Within r²SCAN+rVV10, an F atom (bonded to Hf) of intact adsorbed HfF4 on hydroxylated anatase TiO2(001), with 4.7 terminal OH per nm² (coverage 0.78 per nm²) (remark: the real surface's full reconstruction is left out) is found to have a F–Hf bond length of 1.90 Å and a perpendicular height above the outermost heavy atom of the adsorbate-free substrate of 2.0 Å.